In experiments on InN (P63mc), the electron affinity is 5.8 eV (approximate value). PW91 gives the (11-20) surface of wurtzite InN [P63mc] (7.1 Å film) an electron affinity of 4.86 eV.

PBE+D3(BJ) gives a free-standing 2D crystal of silver copper fluoride (AgCuF4) [P21/c] (1L nanosheet) an ionization energy of 7.34 eV.

MACE-MPA-0 (machine-learned potential) predicts that neutral antisite Ge on the Si sublattice (site 1 of 2) in SnGeSi2O8 [Cmm2] (supercell size: 24 atoms, reference: pure elements) has a formation energy of 2.81 eV.

BLYP predicts that a (100)-oriented surface of potassium copper sulfide (KCu3S2) [C2/m] (d_slab = 6.6 Å) (remark: doubtful: it includes the strain energy of another functional's geometry) has a surface energy of 0.30 J/m2.

PBE+D3(BJ) gives a free-standing 2D crystal of TiZrAs2Br2 [P2/m] (number of layers: 2) a cleavage energy of 0.49 J/m2.

DFT (LDA) gives a free-standing 2D crystal of Sb2Se2Te [R3m] (number of layers: 2) (remark: doubtful) an ionization energy of 4.88 eV.

DFT-r2SCAN predicts that the L21 AlRu2Ti (110) surface (d_slab = 6.4 Å) has a work function of 4.62 eV.

SevenNet-l3i5 (machine-learned potential) gives the Cs3HF2 (001) surface [Immm] (d_slab = 6.4 Å) a surface energy of 0.26 J/m2.